Computed values

Y₂Cu₂Te in No. 187; HSE06; density of states N(E) averaged over approximately EF ± 0.2 eV: 0.439 states/eV per atom
GeSbTe3 in P21/m, +0.75% shear strain between [010] and [100]; rev-vdW-DF2 (remark: doubtful); density of states N(E) averaged over approximately EF ± 0.2 eV: 0.595 states/eV per atom
Mn2Al3Ga3 in C222; r2SCAN; density of states N(E) averaged over approximately EF ± 0.2 eV: 0.381 states/eV per atom; spin polarization ratio near the Fermi energy: 20.64 %; maximum spin magnetic moment on a single atom: 2.607 Bohr magnetons
NaFeP in P4/nmm; r2SCAN; density of states N(E) averaged over approximately EF ± 0.2 eV: 0.363 states/eV per atom